First-principles data

[r2SCAN on r2SCAN+rVV10 geometries] bare CoSi2(111), ending in a Si-Co-Si trilayer, surface Co atom (bonded to 7 Si, and to S of the adsorbate; 0.7 Å below the adsorbate-free surface's top heavy atom) beside reacted COS (split into CO (on Co) and S (on Co and Si)), coverage 0.91 per nm² (remark: other products may be lower): ground-state Bader charge of Co = -1.02 e, final-state partial charge on Co from Bader analysis, including the charge of the core hole = -0.75 e
[r2SCAN on r2SCAN+rVV10 geometries] clean Co(0001), surface Co atom (bonded to H and 9 Co, and to S of the adsorbate; 0.1 Å above the adsorbate-free surface's top heavy atom) beside reacted PhSH (split into C6H5S (on Co) and H (on Co)), surface concentration Γ = 1.19 nm⁻² (remark: other products may be lower): ground-state Bader charge of Co = 0.16 e, final-state partial charge on Co from Bader analysis, including the charge of the core hole = 0.03 e, Co local magnetic moment (spin part, ground state) = 1.72 μ_B, local spin moment of Co in the presence of the core hole = 0.43 μ_B